Formula & Space group & Case & experiment & Functional & Result \\
\hline
Se$_{4}$TaW & Pmma & - & - & r2SCAN+rVV10 & average volume per atom 21.4 A^3/atom \\
FLi$_{4}$O$_{4}$Ta & C2/m & - & - & DFT-HSE06 & calculated direct band gap 4.23 eV \\
orthorhombic CeMo$_2$Fe$_{10}$ & Immm & - & CeMo2Fe10 (ThMn12 type, I4/mmm): density = 8.4192 g/cm³ (theoretical density from lattice constants) & DFT-r2SCAN & mass per unit volume 8.26 g/cm³; formation energy ΔE$_{cp}$ relative to the most competing phases 86 meV atom⁻¹; cohesive energy per atom 4.67 eV atom⁻¹; DOS at the Fermi level 0.77 per eV per atom \\
F$_{6}$SnSr & R-3 & - & - & DFT-HSE06 & calculated direct band gap 8.08 eV \\
BiFeO$_{6}$Sr$_{2}$ & Fm-3m & - & - & r2SCAN+U & calculated energy gap 0.73 eV \\
CaLi$_{2}$MgN$_{2}$ & P2$_{1}$/m & - & - & the RPA on formation and cohesion (on PBEsol's orbitals) & E$_{f}$ (RPA) -0.68 eV atom⁻¹; RPA cohesive energy 3.26 eV atom⁻¹ \\
N$_{3}$ThV & Pnma & - & - & DFT-PBE & net spin moment 0.00 μB per atom \\
B$_{2}$O$_{12}$Ta$_{3}$Tl$_{3}$ & P-62m & - & - & DFT-r2SCAN & net spin moment 0.00 μB per atom \\
CsAgFe2Te4 & P2 & - & - & r2SCAN+rVV10 & mass per unit volume 5.09 g/cm³; formation energy ΔE$_{cp}$ relative to the most competing phases 87 meV atom⁻¹; cohesive energy per atom 3.29 eV atom⁻¹ \\
As$_{2}$F$_{7}$Li & Cm & - & - & r2SCAN+rVV10 & ΔH$_{f}$ -2.42 eV atom⁻¹ \\
LuPtScZn & P4/nmm & - & - & r2SCAN, Reuss's bound at 300 K & r2SCAN Reuss-averaged bulk modulus at 300 K 105 GPa \\
AsBeGaTe & P1 & gap: HSE06, wavelength: 589, thickness: 500 & - & an independent-particle absorption spectrum (r2SCAN, shifted to HSE06's gap) & calculated absorption onset offset E$_{onset}$ − E$_{g}$ 0.34 eV; spread of the absorption onset energy E$_{onset}$ between polarisations 0.28 eV; α(589 nm) 0.00 per μm; theoretical maximum solar cell efficiency for a film 500 nm thick 13.7 %; refractive index at 589 nm 3.29; birefringence at 589 nm 0.066 \\